DFT results

According to DFT-r2SCAN, Ca2NiP [Amm2, No. 38] has a plasma frequency ωp of 2.63 eV, a root mean square (RMS) electron velocity on the Fermi surface of 3.03 ×10⁵ m/s, a product of electrical resistivity ρ and carrier mean free path λ of 23.9 ×10⁻¹⁶ Ω m², a smallest principal plasma frequency of 2.14 eV, a maximum plasma frequency of 3.21 eV and a product of bulk resistivity and mean free path (ρ0λ) along the optimal axis of 18.7 ×10⁻¹⁶ Ω m².

At the r²SCAN+rVV10 level, La4Sb2PSe [P2/m, No. 10] shows a plasma frequency ωp of 3.15 eV, a root mean square (RMS) electron velocity on the Fermi surface of 6.45 ×10⁵ m/s, a product of electrical resistivity ρ and carrier mean free path λ of 32.1 ×10⁻¹⁶ Ω m², a smallest principal plasma frequency of 3.10 eV, a maximum plasma frequency of 3.19 eV and a product of bulk resistivity and mean free path (ρ0λ) along the optimal axis of 31.4 ×10⁻¹⁶ Ω m².

At the DFT-r2SCAN level, Pd5Pt6In [Immm, No. 71] shows a plasma frequency ωp of 4.54 eV, a root mean square (RMS) electron velocity on the Fermi surface of 3.02 ×10⁵ m/s, a product of electrical resistivity ρ and carrier mean free path λ of 8.73 ×10⁻¹⁶ Ω m², a smallest principal plasma frequency of 4.33 eV, a maximum plasma frequency of 4.92 eV and a product of bulk resistivity and mean free path (ρ0λ) along the optimal axis of 7.70 ×10⁻¹⁶ Ω m².

According to DFT-r2SCAN, Rh4SiAs3 [Pm, No. 6] has a plasma frequency ωp of 3.00 eV, a root mean square (RMS) electron velocity on the Fermi surface of 3.72 ×10⁵ m/s, a product of electrical resistivity ρ and carrier mean free path λ of 23.4 ×10⁻¹⁶ Ω m², a smallest principal plasma frequency of 2.17 eV, a maximum plasma frequency of 3.58 eV and a product of bulk resistivity and mean free path (ρ0λ) along the optimal axis of 18.0 ×10⁻¹⁶ Ω m².

According to r²SCAN+rVV10, Cd2InBi5 [Cm, No. 8] has a plasma frequency ωp of 3.94 eV, a root mean square (RMS) electron velocity on the Fermi surface of 6.69 ×10⁵ m/s, a product of electrical resistivity ρ and carrier mean free path λ of 22.6 ×10⁻¹⁶ Ω m², a smallest principal plasma frequency of 3.68 eV, a maximum plasma frequency of 4.07 eV and a product of bulk resistivity and mean free path (ρ0λ) along the optimal axis of 21.3 ×10⁻¹⁶ Ω m².

At the DFT-r2SCAN level, YCo3H2 [R-3m, No. 166] shows a plasma frequency ωp of 2.46 eV, a root mean square (RMS) electron velocity on the Fermi surface of 3.10 ×10⁵ m/s, a product of electrical resistivity ρ and carrier mean free path λ of 28.9 ×10⁻¹⁶ Ω m², a smallest principal plasma frequency of 1.08 eV, a maximum plasma frequency of 2.91 eV and a product of bulk resistivity and mean free path (ρ0λ) along the optimal axis of 20.8 ×10⁻¹⁶ Ω m².

At the DFT-r2SCAN level, W5RuIr4 [P4/mmm, No. 123] shows a plasma frequency ωp of 6.83 eV, a root mean square (RMS) electron velocity on the Fermi surface of 7.19 ×10⁵ m/s, a product of electrical resistivity ρ and carrier mean free path λ of 8.04 ×10⁻¹⁶ Ω m², a smallest principal plasma frequency of 4.76 eV, a maximum plasma frequency of 7.65 eV and a product of bulk resistivity and mean free path (ρ0λ) along the optimal axis of 6.29 ×10⁻¹⁶ Ω m².

According to DFT-r2SCAN, CaY3Pd4 [P4/mmm] has a plasma frequency ωp of 5.74 eV, a root mean square (RMS) electron velocity on the Fermi surface of 7.18 ×10⁵ m/s, a product of electrical resistivity ρ and carrier mean free path λ of 11.2 ×10⁻¹⁶ Ω m², a smallest principal plasma frequency of 5.67 eV, a maximum plasma frequency of 5.78 eV and a product of bulk resistivity and mean free path (ρ0λ) along the optimal axis of 11.1 ×10⁻¹⁶ Ω m².

According to DFT-r2SCAN, FrRu2O8 [R-3m, No. 166] has a plasma frequency ωp of 0.74 eV, a root mean square (RMS) electron velocity on the Fermi surface of 0.77 ×10⁵ m/s, a product of electrical resistivity ρ and carrier mean free path λ of 74.3 ×10⁻¹⁶ Ω m², a smallest principal plasma frequency of 0.71 eV, a maximum plasma frequency of 0.80 eV and a product of bulk resistivity and mean free path (ρ0λ) along the optimal axis of 61.7 ×10⁻¹⁶ Ω m².

At the DFT-r2SCAN level, Ba2MgGa3Sn4 [P-4m2, No. 115] shows a plasma frequency ωp of 4.60 eV, a root mean square (RMS) electron velocity on the Fermi surface of 9.07 ×10⁵ m/s, a product of electrical resistivity ρ and carrier mean free path λ of 23.5 ×10⁻¹⁶ Ω m², a smallest principal plasma frequency of 1.13 eV, a maximum plasma frequency of 5.58 eV and a product of bulk resistivity and mean free path (ρ0λ) along the optimal axis of 16.4 ×10⁻¹⁶ Ω m².

At the DFT-r2SCAN level, Y2Cu4SnGe3 [P-4m2, No. 115] shows a plasma frequency ωp of 4.50 eV, a root mean square (RMS) electron velocity on the Fermi surface of 6.19 ×10⁵ m/s, a product of electrical resistivity ρ and carrier mean free path λ of 16.3 ×10⁻¹⁶ Ω m², a smallest principal plasma frequency of 3.26 eV, a maximum plasma frequency of 5.00 eV and a product of bulk resistivity and mean free path (ρ0λ) along the optimal axis of 13.7 ×10⁻¹⁶ Ω m².

According to DFT-r2SCAN, Zr4IrPd [P4/mcc, No. 124] has a plasma frequency ωp of 2.48 eV, a root mean square (RMS) electron velocity on the Fermi surface of 2.11 ×10⁵ m/s, a product of electrical resistivity ρ and carrier mean free path λ of 18.8 ×10⁻¹⁶ Ω m², a smallest principal plasma frequency of 2.35 eV, a maximum plasma frequency of 2.72 eV and a product of bulk resistivity and mean free path (ρ0λ) along the optimal axis of 16.8 ×10⁻¹⁶ Ω m².

At the DFT-r2SCAN level, Ba4GaBi [C2/c, No. 15] shows a plasma frequency ωp of 1.22 eV, a root mean square (RMS) electron velocity on the Fermi surface of 2.53 ×10⁵ m/s, a product of electrical resistivity ρ and carrier mean free path λ of 92.5 ×10⁻¹⁶ Ω m², a smallest principal plasma frequency of 1.03 eV, a maximum plasma frequency of 1.44 eV and a product of bulk resistivity and mean free path (ρ0λ) along the optimal axis of 65.2 ×10⁻¹⁶ Ω m².

At the DFT-r2SCAN level, Au4Ga3 [I4/mmm] shows a plasma frequency ωp of 5.76 eV, a root mean square (RMS) electron velocity on the Fermi surface of 10.2 ×10⁵ m/s, a product of electrical resistivity ρ and carrier mean free path λ of 16.1 ×10⁻¹⁶ Ω m², a smallest principal plasma frequency of 3.93 eV, a maximum plasma frequency of 6.49 eV and a product of bulk resistivity and mean free path (ρ0λ) along the optimal axis of 13.0 ×10⁻¹⁶ Ω m².

At the DFT-r2SCAN level, MgHf3Ru4 [P4/mmm, No. 123] shows a plasma frequency ωp of 5.17 eV, a root mean square (RMS) electron velocity on the Fermi surface of 6.46 ×10⁵ m/s, a product of electrical resistivity ρ and carrier mean free path λ of 12.5 ×10⁻¹⁶ Ω m², a smallest principal plasma frequency of 5.07 eV, a maximum plasma frequency of 5.35 eV and a product of bulk resistivity and mean free path (ρ0λ) along the optimal axis of 11.0 ×10⁻¹⁶ Ω m².

At the DFT-r2SCAN level, Cr2Al [I4/mmm, No. 139] shows a plasma frequency ωp of 1.03 eV, a root mean square (RMS) electron velocity on the Fermi surface of 2.57 ×10⁵ m/s, a product of electrical resistivity ρ and carrier mean free path λ of 136 ×10⁻¹⁶ Ω m², a smallest principal plasma frequency of 0.74 eV, a maximum plasma frequency of 1.15 eV and a product of bulk resistivity and mean free path (ρ0λ) along the optimal axis of 114 ×10⁻¹⁶ Ω m².

At the DFT-r2SCAN level, Mg3Au2Ga4 [C2/m, No. 12] shows a plasma frequency ωp of 5.73 eV, a root mean square (RMS) electron velocity on the Fermi surface of 8.91 ×10⁵ m/s, a product of electrical resistivity ρ and carrier mean free path λ of 14.1 ×10⁻¹⁶ Ω m², a smallest principal plasma frequency of 5.23 eV, a maximum plasma frequency of 6.07 eV and a product of bulk resistivity and mean free path (ρ0λ) along the optimal axis of 12.8 ×10⁻¹⁶ Ω m².

At the DFT-r2SCAN level, Zr2CP [R-3m, No. 166] shows a plasma frequency ωp of 5.05 eV, a root mean square (RMS) electron velocity on the Fermi surface of 6.86 ×10⁵ m/s, a product of electrical resistivity ρ and carrier mean free path λ of 13.5 ×10⁻¹⁶ Ω m², a smallest principal plasma frequency of 3.55 eV, a maximum plasma frequency of 5.65 eV and a product of bulk resistivity and mean free path (ρ0λ) along the optimal axis of 10.8 ×10⁻¹⁶ Ω m².

According to DFT-r2SCAN, VCrAlC [R3m, No. 160] has a plasma frequency ωp of 2.19 eV, a root mean square (RMS) electron velocity on the Fermi surface of 1.94 ×10⁵ m/s, a product of electrical resistivity ρ and carrier mean free path λ of 22.1 ×10⁻¹⁶ Ω m², a smallest principal plasma frequency of 1.50 eV, a maximum plasma frequency of 2.46 eV and a product of bulk resistivity and mean free path (ρ0λ) along the optimal axis of 18.6 ×10⁻¹⁶ Ω m².

At the DFT-r2SCAN level, YPd3Au3 [R-3] shows a plasma frequency ωp of 3.50 eV, a root mean square (RMS) electron velocity on the Fermi surface of 4.69 ×10⁵ m/s, a product of electrical resistivity ρ and carrier mean free path λ of 20.0 ×10⁻¹⁶ Ω m², a smallest principal plasma frequency of 3.49 eV, a maximum plasma frequency of 3.50 eV and a product of bulk resistivity and mean free path (ρ0λ) along the optimal axis of 19.8 ×10⁻¹⁶ Ω m².

At the DFT-r2SCAN level, MoFeP [P-62m, No. 189] shows a plasma frequency ωp of 1.77 eV, a root mean square (RMS) electron velocity on the Fermi surface of 1.41 ×10⁵ m/s, a product of electrical resistivity ρ and carrier mean free path λ of 24.0 ×10⁻¹⁶ Ω m², a smallest principal plasma frequency of 1.62 eV, a maximum plasma frequency of 2.05 eV and a product of bulk resistivity and mean free path (ρ0λ) along the optimal axis of 19.1 ×10⁻¹⁶ Ω m².

According to DFT-r2SCAN, TaRh6Pt2 [C2/m, No. 12] has a plasma frequency ωp of 4.19 eV, a root mean square (RMS) electron velocity on the Fermi surface of 3.10 ×10⁵ m/s, a product of electrical resistivity ρ and carrier mean free path λ of 9.68 ×10⁻¹⁶ Ω m², a smallest principal plasma frequency of 4.04 eV, a maximum plasma frequency of 4.28 eV and a product of bulk resistivity and mean free path (ρ0λ) along the optimal axis of 9.11 ×10⁻¹⁶ Ω m².

At the r²SCAN+rVV10 level, NaTeI4 [I-4m2] shows a plasma frequency ωp of 3.97 eV, a root mean square (RMS) electron velocity on the Fermi surface of 12.2 ×10⁵ m/s, a product of electrical resistivity ρ and carrier mean free path λ of 37.9 ×10⁻¹⁶ Ω m², a smallest principal plasma frequency of 0.25 eV, a maximum plasma frequency of 4.86 eV and a product of bulk resistivity and mean free path (ρ0λ) along the optimal axis of 25.3 ×10⁻¹⁶ Ω m².

According to DFT-r2SCAN, BaCaSn2 [Cmcm] has a plasma frequency ωp of 1.77 eV, a root mean square (RMS) electron velocity on the Fermi surface of 3.61 ×10⁵ m/s, a product of electrical resistivity ρ and carrier mean free path λ of 59.7 ×10⁻¹⁶ Ω m², a smallest principal plasma frequency of 1.58 eV, a maximum plasma frequency of 1.96 eV and a product of bulk resistivity and mean free path (ρ0λ) along the optimal axis of 50.4 ×10⁻¹⁶ Ω m².